Simulation summary

Q: What does HSE06 hybrid DFT give for extra F atom at an interstitial site near the amorphous HfO<sub>2</sub>/amorphous InGa<sub>3</sub>Zn<sub>2</sub>O<sub>8</sub> interface (0.1 Å into the amorphous HfO2 from interface 1, bonded to 1 Hf + 1 Zn at charge +1, bonded to 2 Hf + 1 Zn at charge -1) (remark: one site in one model; involves a charge at which the stack's own anions bond to each other; this method missed its lab check)?
A: The +1/0 trap level above the valence band edge of amorphous InGa<sub>3</sub>Zn<sub>2</sub>O<sub>8</sub> is 1.25 eV, the conduction band minimum of amorphous InGa<sub>3</sub>Zn<sub>2</sub>O<sub>8</sub> minus the (+1/0) charge transition level is 1.61 eV, the +1/0 trap level above the valence band edge of amorphous HfO<sub>2</sub> is 0.69 eV and the conduction band minimum of amorphous HfO<sub>2</sub> minus the (+1/0) charge transition level is 4.87 eV.